clean W(110) vs. a-Si3N4 bearing 4.3 NH2/nm² and 4.3 NH/nm², initial uptake of tetraisopropoxohafnium after the inhibitor (dimethylamino)trimethylsilane (100 Pa; a full layer wherever it stays), precursor partial pressure 10 Pa by transition-state theory on optB88-vdW//r²SCAN+rVV10 (no better than guessing on published processes) (remark: r2SCAN+rVV10 missed its lab check on sticking probabilities; first steps on ideal surfaces, not a film's selectivity; one patch of a glass that a learned potential made; the slab has a lower form; this approach missed its lab check on selectivity; uptake on W(110) may be too high) => log10 of the uptake rate on W(110) over that on Si3N4 (150 °C) -12.9, log10 of the uptake rate on W(110) over that on Si3N4 (250 °C) -12.4, log10 of the uptake rate on W(110) over that on Si3N4 (350 °C) -11.8